{"formula": "Pd", "sg": "Fm-3m", "case": "He–vacancy complex", "xc": "r2SCAN meta-GGA", "remark": "not checked against measurements; run without spin, though r2SCAN would give the crystal moments", "log₁₀ c_v for 50% He trapping at 100 °C (c_v in vacancies per host atom)": -35.2, "log₁₀ c_v for 50% He trapping at 400 °C (c_v in vacancies per host atom)": -19.0, "log₁₀ c_v for 50% He trapping at 800 °C (c_v in vacancies per host atom)": -11.5}
{"formula": "VSi2", "sg": "P6222", "case": "He trapped at a vacancy of V", "xc": "r2SCAN meta-GGA", "remark": "not checked against measurements", "log₁₀ c_v for 50% He trapping at 100 °C (c_v in vacancies per host atom)": -50.9, "log₁₀ c_v for 50% He trapping at 400 °C (c_v in vacancies per host atom)": -28.1, "log₁₀ c_v for 50% He trapping at 800 °C (c_v in vacancies per host atom)": -17.5}